Computed values

At the GGA-PBE level, hafnium silicate (HfSiO4) in No. 166 (-0.75% biaxial strain in the (0001) plane) shows a theoretical energy band gap of 4.73 eV. As measured, unstrained HfSiO4 (amorphous) has a band gap of 6.0 eV. At the GGA-PBEsol level, BaH2 in P42/mnm shows a theoretical energy band gap of 1.58 eV.